crystal & space group & case & functional & remark & result \\
\hline
natisite-type TiNa$_2$GeO$_5$ & - & germanium-site indium, 1 in 4 & SevenNet-l3i5 (machine-learned potential) & - & substitution energy 2.78 eV \\
titanium tin platinum selenide (TiSn$_2$PtSe$_8$) & No. 156 & tin-site indium (site 1 of 2), 1 in 6 & r2SCAN & doubtful: it includes the strain energy of another functional's geometry & substitution energy 0.25 eV \\
SrTeO4 & C2/c & (001) surface, 6.2 Å film & N12 & - & surface energy 0.76 J/m² \\
TiNb7Al4C4 & P3m1 & - & PBEsol & - & formation energy -0.62 eV per atom \\